DFT results

Calculations on RhNiAl2 in P4/mmm with r²SCAN yield a cell volume per atom of 12.5 Å^3/atom.